Simulation summary

Within HSE06 ΔSCF on r²SCAN geometries, a Zn atom (neighbours O at 1.88, 1.99 and 2.05 Å; H at 1.66 Å; nearest metal In at 3.01 Å; 1.66 Å from the defect) at an O vacancy holding one H (charge +1; as H on metal; the missing O was bonded to 3 In and 1 Zn; nearest metals Zn at 1.8 Å, In at 2.1 Å, In at 2.4 Å, In at 2.5 Å and Ga at 3.6 Å) in amorphous InGaZnO4 (remark: not checked against measurements; a learned potential made the glass; without the cell's charged background, about 0.2 eV higher per unit of positive charge) is found to have a ΔBE(Zn 2p) relative to the Zn mean in the defect-free film of 0.38 eV.